Computed values

We ran DFT-r2SCAN on the (10-10) surface of Pd2NiSb6 (P-31m) (11.4 Å thick layer) and found that its near-Fermi-level density of states (DOS, window half-width ≈ 0.2 eV) is 0.529 states/eV per atom.

When La2AsSe (P4/mmm) is calculated with OFR2 (remark: doubtful: it includes the strain energy of another functional's geometry), the formation energy from the elements is -1.99 eV/atom.

When AlGaTiO5 (Cmc21) is calculated with DFT-r2SCAN, the density is 4.373 g/cc, the ⟨dNN⟩ is 1.871 Å, the lattice constant a is 3.621 Å, the lattice constant b is 9.590 Å, the unit-cell parameter c is 9.821 Å and the average distance from Al to its 6 nearest neighbors is 1.920 Å.

When a neutral interstitial copper atom in Pb5S2Se3 (C2/m) (supercell of 30 atoms) is calculated with DFT-r2SCAN, the max. displacement of host atoms is 0.302 Å.